Computed values

DD-PBE0 predicts that interstitial O in amorphous In-Ga-Zn oxide (In:Ga:Zn = 2:1:1) (at a site where it rests at charge 0 as a peroxide ion, with O bonded to Ga at 2.01 Å, In at 2.18 Å, and O bonded to In at 2.20 Å, In at 2.21 Å, In at 2.60 Å) (remark: a learned potential made the glass; not checked against measurements, and a related check on crystals missed; a single hole may be bound too weakly; one site in one model) has an effective correlation energy U of -0.47 eV. DFT-HSE06 gives the peroxide state of self-trapped holes (charge +2) in amorphous In-Ga oxide with cation ratio In:Ga = 3:1 (in a few-Å radius around an O site at the VB edge, original nearest neighbors In 2.05 Å, In 2.14 Å, In 2.19 Å) (remark: a learned potential made the glass; not checked against measurements, and a related check on crystals missed; a single hole may be bound too weakly; one site in one model; a lower form of another sort isn't counted) an effective correlation energy U of -1.79 eV.